Calculated properties

We ran RPBE//rev-vdW-DF2 on the reaction Ru(hfac)(a) + H(a) → Ru(a) + Hhfac(a) on Ru(0001) (Hhfac: hexafluoroacetylacetone (enol), hfac: hexafluoroacetylacetonate) (remark: the barrier may be far too high, as the path may not begin at the reactant's lowest pose; an earlier saddle may be higher) and found that its ΔE‡ from the separately adsorbed reactants is 1.39 eV.

We ran rev-vdW-DF2 on the reaction IrCp(CO)2* + O* → Ir(CO)2* + cyclo[CH(O)CHCHCHCH]* on Ir(111) precovered with 7.4 O per nm² (1.61 nm² surface supercell) (remark: this method missed its lab check on clean surfaces' barriers; the barrier may be far too high, as the path may not begin at the reactant's lowest pose; the barrier may be too low, as DFT didn't follow the whole path; a lower path may have been missed; DFT didn't follow the whole path) and found that its ΔE‡ from the separately adsorbed reactants is 2.63 eV.